formula & functional & result \\
\hline
F-43m BeTe(110) on P63/mmc K3P(10-10) & r²SCAN+rVV10 with HSE06 band edges & hole barrier from BeTe into K3P -1.54 eV; electron barrier from K3P into BeTe -0.0283 eV \\
SrV2O6(100) covered by Sb2Te2Se(0001) & r²SCAN+rVV10 with HSE06 band edges & hole barrier from Sb2Te2Se into SrV2O6 3.87 eV; electron barrier from SrV2O6 into Sb2Te2Se -0.126 eV \\
cubic GeTe(110) covered by ZrSiO4(100) & r²SCAN+rVV10 with HSE06 band edges & hole barrier from ZrSiO4 into GeTe -4.59 eV; electron barrier from GeTe into ZrSiO4 1.61 eV \\
LiBr(100) covered by CaWO4(001) & r²SCAN+rVV10 with HSE06 band edges & hole barrier from CaWO4 into LiBr -1.44 eV; electron barrier from LiBr into CaWO4 -1.99 eV \\
I-42d MgSiAs2(101) on Fm-3m MnO(100) & r²SCAN+rVV10 with HSE06 band edges & hole barrier from MgSiAs2 into MnO 0.410 eV; electron barrier from MnO into MgSiAs2 -0.843 eV \\
ZnGeP2(100) covered by perovskite CaSnO3(010) & r²SCAN+rVV10 with HSE06 band edges & hole barrier from CaSnO3 into ZnGeP2 -2.42 eV; electron barrier from ZnGeP2 into CaSnO3 -0.0791 eV \\
BP(110) covered by MnTe(11-20) & r²SCAN+rVV10 with HSE06 band edges & hole barrier from MnTe into BP 0.303 eV; electron barrier from BP into MnTe -0.583 eV \\
CuGaS2(110) covered by InSb(110) & r²SCAN+rVV10 with HSE06 band edges & hole barrier from InSb into CuGaS2 0.775 eV; electron barrier from CuGaS2 into InSb -1.32 eV \\
Ag2ZnSnS4(103) covered by Sr3P2O8(01-15) & r²SCAN+rVV10 with HSE06 band edges & hole barrier from Sr3P2O8 into Ag2ZnSnS4 -2.81 eV; electron barrier from Ag2ZnSnS4 into Sr3P2O8 3.40 eV \\
tetragonal GeO2(100) covered by Sr2GeSe4(010) & r²SCAN+rVV10 with HSE06 band edges & hole barrier from Sr2GeSe4 into GeO2 3.21 eV; electron barrier from GeO2 into Sr2GeSe4 2.09 eV \\
SiO2(001) (P4_12_12) covered by AlF3(01-12) & r²SCAN+rVV10 with HSE06 band edges & hole barrier from AlF3 into SiO2 -1.87 eV; electron barrier from SiO2 into AlF3 1.32 eV \\
I4/mmm Ca4Sb2O(001) on Fm-3m RbBr(100) & r²SCAN+rVV10 with HSE06 band edges & hole barrier from Ca4Sb2O into RbBr 3.72 eV; electron barrier from RbBr into Ca4Sb2O -0.271 eV \\
Bi2TeO6(110) covered by La2Si2O7(001) & r²SCAN+rVV10 with HSE06 band edges & hole barrier from La2Si2O7 into Bi2TeO6 0.733 eV; electron barrier from Bi2TeO6 into La2Si2O7 4.71 eV \\
P63/mmc MoS2(0001) on P4/nmm CaHBr(001) & r²SCAN+rVV10 with HSE06 band edges & hole barrier from MoS2 into CaHBr 1.72 eV; electron barrier from CaHBr into MoS2 -1.98 eV \\
ZnO(11-20) covered by CsCl(110) & r²SCAN+rVV10 with HSE06 band edges & hole barrier from CsCl into ZnO -0.360 eV; electron barrier from ZnO into CsCl 3.71 eV \\
Sr3V2O8(0001) covered by CaMg2N2(0001) & r²SCAN+rVV10 with HSE06 band edges & hole barrier from CaMg2N2 into Sr3V2O8 3.45 eV; electron barrier from Sr3V2O8 into CaMg2N2 1.52 eV \\